First-principles data

Ga2SeTe, nanosheet | GGA-PBE | mean 2D Young's modulus 58.39 N/m
Ce2Cu3Zn in Cm, no. 8 | MACE-MPA-0 (machine-learned potential) | ΔEf -0.2 eV/atom
GaSb, (110) film, about 9 Å thick | HSE06@PBE | ionisation energy 4.8 eV
chalcopyrite-type GeP2Zn, neutral point defect Va_Zn, 40 atoms/cell | r²SCAN (remark: doubtful: the moment doesn't fit the electron count, so bands are partly filled on this k-mesh) | total magnetic moment per cell 1.153 Bohr magnetons | highest spin moment of any atom 0.095 Bohr magnetons